Calculated properties

DFT (PBEsol) run on PtPdGe2 (Pmn21) finished: density of states within about 0.4 eV of the Fermi energy = 0.280 states/eV per atom
DFT (PBE) run on NbSiC₂(112̄0) surface (R3m, no. 160), 9.6 Å thick finished: work function Φ = 3.94 eV
DFT (PBE) run on zinc blende magnesium oxide, Li_Mg center, substituted fraction x = 1/16 finished: calculated widest DOS gap near the Fermi level EF = 3.431 eV, calculated energy of the lowest unoccupied state relative to the highest occupied state = 0.000 eV [lab value: undoped MgO (rock salt, Fm-3m): band gap = 7.7 eV]
HSEsol run on MoSSe, isolated sheet (remark: doubtful) finished: electron affinity (EA) = 3.71 eV
r²SCAN+rVV10 run on In3Ga9TeSe2S9 (P31m) finished: effective mass of electrons = 0.19 m_e
B3LYP run on HfGeO₄ (hafnium germanate) (Pmn2₁, no. 31) finished: calculated widest DOS gap near the Fermi level EF = 4.124 eV, calculated energy of the lowest unoccupied state relative to the highest occupied state = 4.124 eV
MEAM (force field) run on CoFe (Imma), (001) surface, 7.9 Å film finished: E_surf = 2.46 J/m^2
r2SCAN meta-GGA run on ZrWC₂, thin (112̄0)-oriented layer, approximately 9 Å thick, indexed in the ordered unit cell, with Mo on the outermost W sites finished: density of states within about 0.2 eV of the Fermi energy = 0.503 states/eV per atom
DFT (PBE) run on Zn2PI, S substituting for P in a sheet, 1 in 9 finished: a-axis lattice constant = 4.084 Å, thickness t measured between outermost atomic centres = 4.351 Å, ⟨dNN⟩ (dopant site, 4-fold coordination) = 2.448 Å, relative change in area per atom = -0.361 %
DFT-LDA run on ordered AlP₀.₅As₀.₅(112̄0) surface (R3m, no. 160), 9.9 Å thick finished: VBM depth below vacuum = 5.67 eV
PET-OMat-S (machine-learned potential) run on NaLi₆Sc (R3̄m, no. 166) finished: Voigt–Reuss–Hill shear modulus = 4.11 GPa, polycrystalline Young's modulus (Hill) = 11.33 GPa, single-crystal elastic constant C11 = 25.37 GPa, single-crystal elastic constant C12 = 13.82 GPa, single-crystal elastic constant C13 = 8.59 GPa, single-crystal elastic constant C33 = 25.75 GPa
DFT (PBEsol) run on HfMo₂ (Fd3̄m, no. 227), Ti_Mo center, substituted fraction x = 1/16 finished: density of states within about 0.4 eV of the Fermi energy = 0.622 states/eV per atom
PBE+D3(BJ) run on ordered In₀.₅Ga₀.₅S (P3̄m1, no. 164) finished: a-axis lattice constant = 3.728 Å, length of lattice vector c = 15.85 Å, crystallographic density Dx = 4.329 g/cm³, mean NN distance = 2.445 Å, average spacing between adjacent layers = 7.923 Å
DFT (PBE) run on Ga₁₅Ge₂As₁₀Sb₃ (Cm, no. 8), two dopants in close proximity (remark: doubtful: it includes the strain energy of another functional's geometry) finished: pair interaction energy E_int (negative values indicate attraction) = 0.063 eV
DFT (PBEsol) run on ordered CdS₀.₅Te₀.₅ (P3m1, no. 156), Sb_S center, doped with 16.7% antimony, biaxially strained by +3% in the ordered crystal's own (0001) plane (remark: doubtful: the moment doesn't fit the electron count, so bands are partly filled on this k-mesh) finished: total spin magnetic moment of the cell = 0.535 μB, maximum spin magnetic moment on a single atom = 0.107 μB
WC run on MgZnO2 (P-4m2) finished: B0 = 132 GPa
r2SCAN meta-GGA run on SnGeSi2O8 (Cmm2), neutral Si vacancy (site 2 of 2), 24-atom cell finished: average displacement of first-nearest-neighbor atoms away from the defect site = 0.134 Å, maximum displacement of a host atom from its unrelaxed position = 0.224 Å
HSE06@PBE run on vacancy-ordered double perovskite Cs2PtBr6 (Fm-3m), (110) surface, 3.8 Å film finished: electron affinity (EA) = 4.14 eV
HSE06@PBE run on ordered Mg₀.₅Zn₀.₅Se(112̄0) surface (R3m, no. 160), 8.3 Å thick finished: calculated lowest direct band-gap energy E_dir = 3.131 eV
HSE06@PBE run on PbSnO₂ (P4mm, no. 99), isolated sheet, 3 ML (remark: doubtful) finished: VBM depth below vacuum = 6.01 eV
r2SCAN meta-GGA run on GaBAs2 (P-4m2) (remark: doubtful: the cell and its end members may not have kept one structure) finished: E_mix (ref. BAs and GaAs, both F4̄3m) = 198.5 meV/atom
r²SCAN+rVV10 run on TiNbC2 (R-3m) finished: density of states within about 0.2 eV of the Fermi energy = 0.301 states/eV per atom, mean Fermi velocity ⟨vF⟩ = 6.507 10⁵ m/s
DFT (PBE) run on NiAgAl₂ (R3m, no. 160) finished: V/N = 15.1 A^3/atom
rVV10 run on SiP (silicon phosphide) (C2/m, no. 12), isolated sheet, 3 ML finished: electron affinity (EA) = 4.18 eV
DFT (PBE) run on Y₂ScAlN₄ (R3̄m, no. 166) finished: calculated Eg = 0.31 eV
HSE06 hybrid DFT run on ordered GaSe₀.₅S₀.₅ (R3m, no. 160) finished: calculated widest DOS gap near the Fermi level EF = 1.927 eV, calculated energy of the lowest unoccupied state relative to the highest occupied state = 1.927 eV
PET-MAD-S 1.6 (machine-learned potential) run on Rb₂FCl (Pma2, no. 28) finished: formation energy = -2.47 eV/atom
DFT (PBE) run on ZrSnSSe3 (Cm), sheet, 2 layers (remark: doubtful) finished: electron affinity (EA) = 5.32 eV
DFT (PBEsol) run on MoGe₂ (molybdenum digermanide) (Pnma, no. 62), (100) surface, 9.5 Å thick finished: density of states within about 0.2 eV of the Fermi energy = 0.592 states/eV per atom
SevenNet-l3i5 (machine-learned potential) run on Cu3Ni (Pm-3m), (111) surface, 6.1 Å film finished: E_surf = 1.37 J/m^2
PET-OMAD-S (machine-learned potential) run on Li₄AlGa₃C₄ (P4̄3m, no. 215) finished: formation energy = 0.05 eV/atom
MACE-MPA-0 (machine-learned potential) run on Ti2PtNiGe2 (R3m) finished: single-crystal elastic constant C44 = 54.03 GPa, Poisson's ratio (Hill) = 0.332, longitudinal sound velocity vl (polycrystalline) = 5.224 km/s, transverse elastic wave velocity in the polycrystal = 2.621 km/s, Debye temperature derived from elastic moduli = 342.4 K